formula & space group & case & method & remark & result \\
\hline
Rb2CuAgHfTe4 & C222 & - & r²SCAN & - & bulk modulus 22 GPa \\
AuK5I4(001) slab & I4/mmm & 17.3 Å slab & GGA-PBEsol & - & electron affinity 2.31 eV \\
VCuK2S4 & Fddd & As substituting for S, 1 out of 16 & HSE & - & substitution energy 2.29 eV \\
IrPTe(001) slab & P2_1/c & 12.1 Å slab & TPSS & doubtful: it includes the strain energy of another functional's geometry & surface energy 0.96 J/m² \\
Au4Pt5 & I4/mmm & neutral Au vacancy, 27-atom cell, Pt-rich growth conditions & r²SCAN & - & defect formation energy 1.01 eV \\
Bi5ZnSr8 & I-4 & neutral Bi vacancy (site 1 of 2), supercell size: 28 atoms, reference: pure elements & HSE & doubtful: it includes the strain energy of another functional's geometry & defect formation energy 2.62 eV \\
RhCa3Sr(001) slab & P-1 & 14.1 Å slab & r²SCAN & - & calculated band gap 0.00 eV \\
Ag3Cu3Sc4 & Amm2 & - & HISS & - & volume 17.9 Å³ per atom \\